First-principles data

We ran r2SCAN+rVV10 on silver (111) surface, bare before adsorption, with 10.4 × 10¹⁴ I atoms/cm² adsorbed (0.86 nm² cell) (remark: a rebuilt layer, which a real surface needn't reach; from a provisional projection) and found that its mean ICOHP before the modification step for the back bonds to silver that remain intact, at a lifted surface silver atom bonded to 4 of the added iodine atoms is -0.67 eV and its bond-averaged ICOHP of the back bonds to Ag left intact by the modification (modified surface, outwardly displaced surface Ag bound to 4 added I) is -0.44 eV.